DFT results

| Compound | Method | Remark | Base-10 logarithm of the forward reaction rate constant in s⁻¹ at 200 °C | Base-10 logarithm of the forward reaction rate constant in s⁻¹ at 300 °C | Base-10 logarithm of the forward reaction rate constant in s⁻¹ at 400 °C | log10(k_rev/s⁻¹) at 300 °C, per site at unit coverages | log10 of the reaction probability per incident gas molecule at 300 °C |
|---|---|---|---|---|---|---|---|
| the reaction Al(N(CH3)2)2(CH3)* → Al(N(CH3)2)2* + CH3* on Al-terminated Al3Ti(110) | harmonic transition-state theory on r2SCAN+rVV10//rev-vdW-DF2 | the same calculation in rev-vdW-DF2 missed its lab check on barriers | 6.3 | 7.6 | 8.5 | 9.4 | 0.0 |